HSE06+BSE run on rhombohedral ZnZrF6 [R-3], +1.6% uniaxial strain along [0001] finished: electron–hole binding energy of the lowest direct excitonic state = 2.654 eV, energy of the first bright exciton = 6.573 eV, BSE refractive index at 589 nm = 1.531
HSE06+BSE run on hexagonal CsPbCO3F [P-6m2], +1.5% biaxial strain in the (0001) plane finished: electron–hole binding energy of the lowest direct excitonic state = 0.668 eV, BSE refractive index at 589 nm = 1.999
HSE06+BSE run on tetragonal Li2ScBO4 [I-4] finished: electron–hole binding energy of the lowest direct excitonic state = 1.846 eV, energy of the first bright exciton = 5.840 eV, BSE refractive index at 589 nm = 1.863
HSE06+BSE run on LiNbO3-type ZnTiO3 [R3c] finished: electron–hole binding energy of the lowest direct excitonic state = 0.616 eV, energy of the first bright exciton = 4.129 eV, BSE refractive index at 589 nm = 2.360